Simulation summary

Within r2SCAN, Al at the (20-21)[1-210] symmetric tilt grain boundary in hcp Ru (one solute atom per 0.72 nm²) (remark: this method missed its lab check) is found to have a segregation energy at the most stable site, relative to a substitutional site in bulk Ru (negative = favorable segregation) of -0.61 eV.